Calculated properties

K2TeO3 (P-3) | G0W0 with the Bethe-Salpeter equation (from r2SCAN) | lowest G₀W₀-BSE excitation energy at Q = 0 4.78 eV | theoretical exciton binding energy E_b accounted for in the optical band gap 1.66 eV
delafossite AlAgO2 (#166) | G0W0 with the Bethe-Salpeter equation (from r2SCAN) | lowest G₀W₀-BSE excitation energy at Q = 0 3.65 eV | theoretical exciton binding energy E_b accounted for in the optical band gap 0.51 eV